Simulation summary

| crystal | theory | In-C distance to the leaving ligand in the reactant [Å] | total Wiberg-Mayer bond order to the leaving ligand | relaxed force constant of the bond that breaks [N/m] | Bader charge on the leaving ligand in the reactant [e] | electronic dissociation energy to unrelaxed fragments [kJ/mol] |
|---|---|---|---|---|---|---|
| the gas-phase reaction In(iBu)Cl2 → InCl2 + iBu | PBE0-D3(BJ) | 2.149 | 0.86 | 184 | -0.21 | 285 |